Computed values

WSiC2 in P63mc by LDA -> C33 506.4 GPa, C44 85.16 GPa
(100)-oriented ordered InSe0.5S0.5 surface in Pmn21, 8.2 Å thick film by PBEsol -> E_vac − E_VBM 5.74 eV
(001)-oriented Sc2AlN3 surface in I4/mmm, 19.6 Å thick film by RPBE (remark: doubtful: it includes the strain energy of another functional's geometry) -> surface energy σ 0.81 J m-2
PbGeSTe in R3m by PBEsol -> lattice parameter along the a axis 4.158 angstrom, unit-cell parameter c 20.82 angstrom